Computed values

When the (021) surface plane of intermetallic Pd3Be in Cmcm (Pd-terminated, with Pd and Be beneath) is calculated with r2SCAN meta-GGA, the γ_surf is 1.79 J/m2.
We ran r2SCAN meta-GGA on the (0001) surface plane of intermetallic LaRh3 in R-3m (terminated by a half layer of Rh, with La beneath) and found that its γ_surf is 1.48 J/m2.